Computed values

TaNb3Ni2Si4 [Cm] by DFT (LDA) (remark: doubtful: it includes the strain energy of another functional's geometry) -> formation energy referenced to the Immm phases of Nb2NiSi2 and Ta2NiSi2 -0.766 meV per atom